Calculated properties

We ran ωB97X-D3(BJ) on gaseous CoBr2⁺ (quintet, cation of: cobalt dibromide) (remark: a ground state's spin is unsure) and found that its Hirshfeld partial charge on cobalt is 0.63 e, its charge on each bromine atom by Hirshfeld partitioning is 0.19 e, its Hirshfeld spin population ρ_spin(Co) is 2.85 and its Hirshfeld atomic spin population of each Br is 0.57. We ran LDA on r2SCAN+rVV10 geometries on a ferroelectric Pca2_1 Hf₀.₅Zr₀.₅O₂(111) film sandwiched between Ru(0001) electrodes under short-circuit conditions (6-cation-layer ordered-alloy film, hcp Ru coherently strained to it, single domain, abrupt interfaces, cubic fluorite as the polarization reference, 1/4 O added at the top contact per cation of the outermost layer, polarized upward) (remark: not checked against measurements) and found that its ΔΦBn (top interface, vs. stoichiometric interface) is -0.05 eV. When a substitutional Cu impurity at the C site (Cu(C)) in 4H-SiC (space group P6₃mc) (site 2a, first coordination shell 4 × Si, average site–Si distance 1.89 Å) is calculated with r2SCAN with HSE06 band edges (remark: a further charge may be stable; this method missed its lab check), the highest stable charge q is 3 e. When a-InGaZnO (In:Ga:Zn = 1:1:4) with one O atom replaced by F (EF = EC, relative to ½F₂ and ½O₂, O site with Zn neighbors at 1.94, 1.99, 2.01 and 2.02 Å in the pristine host) is calculated with HSE06 (remark: a learned potential made the glass; not checked against measurements; one site in one model; may include the glass's own relaxation), the defect formation energy, q = +1 is -0.81 eV.